Computed values

O vacancy near the amorphous HfO2/amorphous Al2O3 interface, at a depth of 4.1 Å in amorphous HfO2 from interface 2, 3-fold coordinated by Hf / DFT-r2SCAN (remark: one site in one model; a lower structure may be missing; the same calculation in HSE06 missed its lab check) / effective correlation energy U_eff at charge state +1: 0.13 eV
an O vacancy near the interface of Al2O3 on Al0.25Ga0.75N(0001), 3.9 Å into the amorphous Al2O3 from interface 2, the N face, (000-1), of Al0.25Ga0.75N against Al2O3, at a site bonded to 4 Al / HISS (remark: one site in one model; a lower structure may be missing; the same calculation in HSE06 missed its lab check) / effective correlation energy U_eff at charge state +1: -1.14 eV
dangling orbital on arsenic back-bonded to two Ga atoms close to where Al2O3 meets the As-terminated (001) face of GaAs, 0.7 Å beneath the top (001) surface of GaAs, As-terminated, in contact with Al2O3, interface 1 / DFT-HSE06 (remark: one site in one model; this method failed its lab check on Si and SiC) / effective correlation energy U_eff at charge state 0: -0.39 eV
self-trapped holes (a peroxide at charge +2) in amorphous Ga-Zn oxide (Ga:Zn = 2:1), on atoms within a few Å of an O site at the top of the valence band, originally bonded to Zn at 1.86 Å, Zn at 1.87 Å, Zn at 1.90 Å / DFT-r2SCAN (remark: a learned potential made the glass; not checked against measurements, and a related check on crystals missed; a single hole may be bound too weakly; one site in one model; the holes would rather be in the valence band) / effective electron–electron correlation energy U: 0.48 eV
H interstitial near the amorphous Al2O3/amorphous SiO2 interface, within amorphous SiO2, 1.5 Å off interface 2, attached to 1 O in charge state q = +1, to 1 Al in charge state q = -1 / TASK (remark: one site in one model; the H stays a proton, with its electrons on the stack's own atoms; the same calculation in HSE06 missed its lab check) / effective correlation energy U_eff at charge state 0: -3.37 eV
O-site N dopant in a-InGaZnO4, O site, first coordination shell in the undefected structure: 2 Ga (1.85, 1.86 Å) + 1 Zn (2.11 Å) / DD-PBE0 (remark: a learned potential made the glass; not checked against measurements, and a related check on crystals missed; a single hole may be bound too weakly; one site in one model; includes a lasting rearrangement of the glass) / effective electron–electron correlation energy U: -0.17 eV
interstitial O in a non-crystalline In-Ga-Zn mixed oxide (In:Ga:Zn = 2:1:1 by moles of metal), site whose relaxed geometry at charge 0 is a peroxide anion, cation neighbors In at 2.12 and 2.22 Å for one O, Zn at 2.01 Å and In at 2.16 Å for its partner / HISS (remark: a learned potential made the glass; not checked against measurements, and a related check on crystals missed; a single hole may be bound too weakly; one site in one model) / effective electron–electron correlation energy U: -1.47 eV
O vacancy near the interface of the (001) face of monoclinic HfO2 on amorphous SiO2, at a depth of 6.2 Å in amorphous SiO2 from interface 1, 2-fold coordinated by Si / DFT-HSE06 (remark: one site in one model; includes a wider rearrangement of the stack; not converged with the cell's size; this method missed its lab check) / effective correlation energy U_eff at charge state +1: -5.17 eV